Computed values

r²SCAN shifted to the HSE06 gap predicts that Sr2LaNbN4 (space group Pmn2_1) has a calculated blueshift of the absorption onset from the bandgap of 0.42 eV, an E_onset (direct absorption, α = 10/μm) of 3.50 eV, a direct contribution to the absorption coefficient at 589 nm of 0.00 per μm and a photovoltaic efficiency limit of a 0.5 μm film from direct optical transitions of 3.4 %.

r²SCAN+U predicts that manganese aluminate (MnAl2O4) (space group Imma) has a per-atom electron population of the occupied Mn(3d) states of 5.2, a barycentre of the filled part of the Mn 3d band referenced to the valence band edge Ev of -2.90 eV, a per-atom electron population of the occupied Al(3p) states of 0.7, a barycentre of the filled part of the Al 3p band referenced to the valence band edge Ev of -6.39 eV, a per-atom electron population of the occupied O(2p) states of 5.2 and a barycentre of the filled part of the O 2p band referenced to the valence band edge Ev of -5.20 eV.

r²SCAN gives CuSnTeO6 (space group C2/c) a C11 of 265 GPa, a C12 of 130 GPa, a C13 of 50.8 GPa, a C22 of 202 GPa, a C23 of 16.3 GPa and a C33 of 118 GPa.

r²SCAN predicts that Zr6P2O (space group C2/m) has a free-carrier plasma energy without interband screening of 2.82 eV, a lowest principal unscreened plasma frequency of 1.96 eV, a lowest plasmon energy of 17.79 eV, a percentage of solar radiation absorbed by an opaque slab of 44 %, a luminous transmittance T_lum for a 10 nm thin film of 22 % and a spectral width of the indefinite-permittivity range of 0.00 eV.

r²SCAN predicts that Sb-121 Mossbauer data on Sc3ZrC2Sb2 (space group P3m1) has a site-averaged isomer shift δIS (rel. to InSb) of -0.41 mm/s.

r²SCAN gives sodium hydrogen cyanamide (NaCN2H) (space group Pbcm) a per-atom electron population of the occupied C(2p) states of 2.0, a barycentre of the filled part of the C 2p band referenced to the valence band edge Ev of -4.35 eV, a per-atom electron population of the occupied N(2p) states of 4.0, a barycentre of the filled part of the N 2p band referenced to the valence band edge Ev of -3.09 eV, a per-atom electron population of the occupied H(1s) states of 0.5 and a barycentre of the filled part of the H 1s band referenced to the valence band edge Ev of -7.96 eV.

r²SCAN predicts that magnesium niobate (MgNb2O6) (space group C2/m) has a B/G of 2.30, a compressional wave velocity of 6.33 km/s, a vt of 3.32 km/s, a mean acoustic wave velocity of 3.72 km/s, a Debye characteristic temperature of 478 K and a κL,min of 1.3 W/(m·K).

r²SCAN predicts that KSmP2S7 (space group P21/c) has a bulk modulus B0 of 23 GPa.

r²SCAN predicts that La2IrSi2 (space group C2/m) has a per-atom electron population of the occupied La(5d) states of 2.1, a La 5d-band center vs. EF (occupied states) of -2.39 eV, a per-atom electron population of the occupied La(4f) states of 0.2, a La 4f-band center vs. EF (occupied states) of -1.70 eV, a per-atom electron population of the occupied Ir(5d) states of 8.0 and an Ir 5d-band center vs. EF (occupied states) of -2.78 eV.

r²SCAN+rVV10 shifted to the HSE06 gap predicts that MoH5C9O3F3 (space group P1) has a long-wavelength index of refraction of 1.85, a high-frequency dielectric constant of 3.42, a refractive index at 589 nm of 1.91, a birefringence in the long-wavelength limit of 0.158, a 589 nm birefringence of 0.193 and a νd of 19.

r²SCAN predicts that Ta4FeCo (space group I422) has a heat of formation of -0.1 eV/atom.

r²SCAN+rVV10 gives RbTlIBr (space group P4/mmm) a me* (DOS) of 0.70 m0, a CB effective density of states at 300 K of 1.5e+19 per cm³, an energy separation between the two lowest conduction bands of 0.64 eV, a mh of 0.49 m0, a valence-band density-of-states effective mass of 0.91 m0 and a VB effective density of states at 300 K of 2.2e+19 per cm³.